| Crystal | Symmetry | System | Method | Remark | Result |
|---|---|---|---|---|---|
| LaPdBi<sub>2</sub> | C2/m | neutral point defect V<sub>Pd</sub>, 32-atom cell, from the pure elements | DFT (PBEsol) | - | formation enthalpy 0.82 eV |
| Pd<sub>6</sub>S | P-31c | neutral point defect Pd<sub>S</sub>, 42-atom cell, Pd-rich | DFT (PBEsol) | - | formation enthalpy 3.44 eV |
| Sr<sub>2</sub>OTe | Cmcm | - | HSE06 hybrid DFT | - | volume 28.6 Å³ per atom |
| ZrIrAs | P-6m2 | (11-20) facet, 4.3 Å film | DFT (PBEsol) | - | density of states within about 0.2 eV of the Fermi energy 0.633 states/eV per atom |
| Mg<sub>2</sub>FeGa<sub>3</sub> | Cmcm | (1 1 0) facet, 9.0 Å film | r2SCAN meta-GGA | - | surface energy σ 0.84 J/m2 |
| InI2 | - | (001) film, about 11 Å thick, with Cl for the outermost I | HSE06 hybrid DFT | - | ionization potential (IP) 6.60 eV |
| TaWMo<sub>2</sub> | P4/mmm | (1 1 0) facet, 4.5 Å film | r2SCAN+SOC | doubtful: it includes the strain energy of another functional's geometry | surface energy σ 3.12 J/m2 |
| Ti<sub>7</sub>CuAl<sub>6</sub> | P2/m | point defect Mo<sub>Ti</sub> (site 2 of 4), 1 in 14 | DFT (PBEsol) | - | substitution energy 0.36 eV |
| ordered Cd<sub>0.5</sub>Hg<sub>0.5</sub>S<sub>0.5</sub>Se<sub>0.5</sub> | Pmn2<sub>1</sub> | - | DFT (PBEsol) | - | modulus of rigidity (Hill average) 15.10 GPa; Young's modulus (Voigt–Reuss–Hill average) 41.51 GPa; ν<sub>VRH</sub> 0.375; polycrystalline P-wave velocity 3.381 km s⁻¹; polycrystalline transverse sound velocity 1.513 km s⁻¹; Debye temperature from elastic wave velocities 170.1 K |
| PtPd3Ag2 | P21/m | - | PET-OMat-S (machine-learned potential) | - | lowest Γ-point phonon frequency excluding acoustic modes (imaginary reported as negative) 54.74 1/cm |
| D022 TaPd3 | I4/mmm | Nb substituting for Ta, 1 in 9 | r2SCAN+rVV10 | - | density of states within about 0.4 eV of the Fermi energy 0.373 states/eV per atom |
| YbCu<sub>2</sub> | P6<sub>3</sub>/mmc | neutral point defect V<sub>Cu</sub> (site 1 of 2), 36-atom cell, Yb-rich | r2SCAN meta-GGA | doubtful | formation enthalpy 0.99 eV |
| ScSbTe | I4/mmm | (1 0 0) facet, 10.3 Å film | r2SCAN meta-GGA | - | average nearest-neighbor distance 2.938 Å; slab thickness d between the centres of the outermost atoms 8.960 Å; minimum interatomic distance 2.848 Å |
| KCdBiCl6 | P312 | (11-20) surface, 10.4 Å film | HSE06 hybrid DFT | - | calculated band gap 4.54 eV |
| Y<sub>5</sub>Co<sub>2</sub>Cu | Fmmm | neutral point defect V<sub>Cu</sub>, 32-atom cell | DFT-LDA | - | density of states within about 0.4 eV of the Fermi energy 1.184 states/eV per atom |
| Ru<sub>3</sub>NiAl<sub>6</sub> | Amm2 | neutral point defect V<sub>Ru</sub> (next to 9 Al, 4 Ni and 1 Ru), 30-atom cell, from the pure elements | PET-MAD-S 1.6 (machine-learned potential) | - | formation enthalpy 1.82 eV |